When a neutral Ge vacancy in α-quartz GeO2 in P3221 (27-atom cell) is calculated with HSE06@PBE, the calculated gap between filled and empty levels is 2.072 eV, the net spin moment of the cell is 4 μB and the largest spin moment on one atom is 0.613 μB.